* amorphous In-Ga-Zn-O (In:Ga:Zn = 1:3:2), H atom (neighbours Ga at 1.58 Å (which has 4 O), Zn at 2.09 Å (4 O); nearest O at 2.66 and 2.70 Å) at an O vacancy holding one H (charge 0; as H on metal; the missing O was bonded to 1 Ga and 3 Zn; nearest metals Zn at 1.4 Å, Ga at 1.8 Å, Ga at 3.2 Å, Zn at 3.4 Å and Ga at 3.6 Å): HSE06 on r²SCAN geometries (remark: a learned potential made the glass; this form is never the stable one in HSE06) integrated s spin density within the atom's PAW sphere 0.000 electrons
* the gas-phase dissociative electron attachment e⁻ + InI3 → InI2⁻ + I: r²SCAN-D4//ωB97X-D3(BJ) (remark: not checked against measurements) thermochemical onset at 0 K -0.68 eV
* surface reaction BN(ads) → B(ads) + N(ads) on Si-terminated CoSi2(111): RPBE//rev-vdW-DF2 (remark: the saddle has no imaginary mode on a rigid slab) energy barrier for the surface reaction from the adsorbed initial state 1.73 eV
* surface reaction SiClF2* → SiClF* + F* on the Si-terminated MnP-type RhSi(011) surface (axes b < a < c): harmonic transition-state theory on optB88-vdW//rev-vdW-DF2 (remark: the same calculation in rev-vdW-DF2 missed its lab check on barriers) 200 °C forward rate constant, log10(k/s⁻¹) 10.1, 300 °C forward rate constant, log10(k/s⁻¹) 10.5, 400 °C forward rate constant, log10(k/s⁻¹) 10.8, log10 of the reverse rate coefficient in s⁻¹ per surface site at 300 °C, for unit coverages of the reacting species 7.2